Task: estimate the HSE06 ΔSCF on r2SCAN+rVV10 geometries result for a surface Al atom (bonded to 2 F and O, and to 2 F of the adsorbate; 0.9 Å below the adsorbate-free surface's top heavy atom) beside reacted NF3 (split into NO (with O from the slab, with no bond to the surface) and 3 × F (on Al)) on amorphous Al2O3 surface with F at an areal density of 7.2 atoms/nm² (coverage 0.90 × 10¹⁴ cm⁻²) (remark: its lab check passed, but had no case like this; one small patch, and a learned potential made the glass; the surface is metastable, as it has a lower form; other products may be lower).
Answer: core-level Al 2p3/2 binding-energy shift (relative to the substrate's own line) 0.85 eV

Q: What does RPBE ΔSCF on r2SCAN+rVV10 geometries give for a surface Al atom (bonded to 6 Ru and Al, and to N and Si of the adsorbate; 0.2 Å above the adsorbate-free surface's top heavy atom) beside reacted SiH3(NEt2) (split into C4H11NSi (on Al and Ru) and 2 × H (on Ru)) on clean RuAl(110) surface (coverage 1.00 × 10¹⁴ cm⁻²) (remark: its lab check passed, but had no case like this; other products may be lower)?
A: The core-level Al 2p3/2 binding-energy shift (relative to the substrate's own line) is 0.63 eV.

Q: What does PBEsol ΔSCF on r2SCAN+rVV10 geometries give for a surface Al atom (bonded to 3 N, and to Cl of the adsorbate; 0.1 Å below the adsorbate-free surface's top heavy atom) beside reacted BCl3 (split into BCl2 (on Al and N) and Cl (on Al)) on clean AlN(10-10) surface (coverage 1.08 × 10¹⁴ cm⁻²) (remark: its lab check passed, but had no case like this; other products may be lower)?
A: The core-level Al 2p3/2 binding-energy shift (relative to the substrate's own line) is 1.67 eV.

Task: estimate the r2SCAN ΔSCF on r2SCAN+rVV10 geometries result for an Al atom (bonded to 3 N, and to Ni of the surface) of intact adsorbed Al(NMe2)3 on bare NiAl(110) (coverage 1.08 per nm²) (remark: its lab check passed, but had no case like this).
Answer: core-level Al 2p3/2 binding-energy shift (relative to the substrate's own line) 0.50 eV, initial-state part of the Al 2p3/2 shift (relative to the substrate's own line) -0.07 eV and final-state (screening) part of the Al 2p3/2 shift (relative to the substrate's own line) 0.57 eV